According to HSE06 hybrid DFT, a (1 0 0)-oriented surface of AuInTe₂ in P2₁ (slab thickness = 13.7 Å) has an electron affinity χ of 4.57 eV.
According to r²SCAN+D3(BJ)-ATM, a (1 1 0)-oriented surface of Al₂NP in Pmc2₁ (slab thickness = 12.0 Å) has an electron affinity χ of 3.47 eV.
At the r²SCAN+rVV10 level, a (1 0 0)-oriented surface of SrGeOSe₂ in P2₁2₁2₁ (slab thickness = 7.0 Å) shows an IP of 5.76 eV.
According to r²SCAN-L, a Pb-for-Nb substitution in Nb₃Ir in Pm-3n (1/24 substitution) (remark: doubtful: it includes the strain energy of another functional's geometry) has a substitutional energy of 1.83 eV.
According to HSE06 hybrid DFT, a Pb-for-Ba substitution in BaSc₂ZrO₆ in Pmn2₁ (1/4 substitution) has a substitutional energy of 3.94 eV.
According to r²SCAN+D3(BJ), a neutral N-site vacancy in Ti₄BN₂ in Cmcm (pure-element reservoirs, 42-atom supercell) (remark: doubtful: it includes the strain energy of another functional's geometry) has a formation energy E_f of 4.63 eV.
At the MACE-MPA-0 (machine-learned potential) level, a neutral Pd-on-Al antisite in PdNi₃Ga₃Al in R3 (pure-element reservoirs, 32-atom supercell) shows a formation energy E_f of 1.19 eV.
At the r²SCAN+D3(BJ) level, a 2D form of BiBr₃ (bismuth tribromide) in P2₁/c (1L) shows an electron affinity χ of 4.09 eV.